Crystal & Theory & Remark & 0 K thermochemical threshold energy [eV] \\
\hline
gas-phase dissociative electron attachment e⁻ + MoO2Cl(NEtMe) → MoO2Cl + NEtMe⁻ & PBE0-D3(BJ)//ωB97X-D3(BJ) & not checked against measurements & 3.11 \\